Calculated properties

According to HSE06, SnSi2As4 (P-42m) has a computed max. energy gap near EF of 0.305 eV and a computed HOMO-LUMO energy gap ΔEHL of 0.305 eV.
According to r²SCAN+D3(BJ)-ATM, Si replacing P (SiP) (next to 1 Al and 3 In) in ordered In0.25Al0.75P0.5As0.5 (R3m) (on 1 of 8 sublattice sites) (remark: doubtful: the moment doesn't fit the electron count, so bands are partly filled on this k-mesh) has a computed max. energy gap near EF of 0.935 eV and a computed HOMO-LUMO energy gap ΔEHL of 0.000 eV.
At the DD-r²SCANH level, a neutral Ni-site vacancy (VNi) in UNiO4 (Imma) (24-atom simulation cell) shows a computed max. energy gap near EF of 0.709 eV, a computed HOMO-LUMO energy gap ΔEHL of 0.000 eV, a total magnetic moment per cell of 4 Bohr magnetons and a highest spin magnetic moment among all atomic sites of 1.327 Bohr magnetons.
At the PBE0 level, ordered Sn0.25Ge0.75Se0.875Te0.125 (Pm) shows a computed max. energy gap near EF of 1.723 eV and a computed HOMO-LUMO energy gap ΔEHL of 1.723 eV.
According to HISS, Au substituting for Pd in PdF4 (I41md) (1 in 8) has a computed max. energy gap near EF of 3.149 eV, a computed HOMO-LUMO energy gap ΔEHL of 3.149 eV, a total magnetic moment per cell of 1 Bohr magnetons and a highest spin magnetic moment among all atomic sites of 0.475 Bohr magnetons.
At the r²SCAN level, Pb4S3Se (Cmmm) shows a computed max. energy gap near EF of 0.619 eV and a computed HOMO-LUMO energy gap ΔEHL of 0.619 eV.
Experimentally, SrAl4O7 (C2/c) has an optical gap of 5.11 eV (powder, doped with 15% Dy3+, combustion synthesis, UV absorption). At the HSE06 level, Na replacing Al (NaAl) (site 1 of 2) in SrAl4O7 (strontium dialuminate) (C2/c) (on 1 of 8 sublattice sites) shows a computed max. energy gap near EF of 3.204 eV, a computed HOMO-LUMO energy gap ΔEHL of 2.338 eV, a total magnetic moment per cell of 2 Bohr magnetons and a highest spin magnetic moment among all atomic sites of 0.730 Bohr magnetons.
In the lab, undoped Pb3O4 (P42/mbc) shows a band gap of 2.1 eV (diffuse reflectance spectroscopy). At the TM level, Rh replacing Pb (RhPb) (6-fold site) in Pb3O4 (trilead tetraoxide) (P42/mbc) (on 1 of 12 sublattice sites) shows a computed max. energy gap near EF of 0.566 eV and a computed HOMO-LUMO energy gap ΔEHL of 0.023 eV.